First-principles data

r2SCAN+rVV10+SOC run on In2SnBr2I2(010) slab in No. 12, slab thickness = 10.8 Å (remark: doubtful: it includes the strain energy of another functional's geometry) finished: surface energy = 0.3 J/m2
r2SCAN meta-GGA run on Mg2CdZnO4 in No. 6, neutral vacancy on the cadmium sublattice (VCd) (site 2 of 2), 32 atoms per supercell finished: mean outward shift of the defect site's first shell of neighbours = 0.074 Å, largest shift of a host atom = 0.227 Å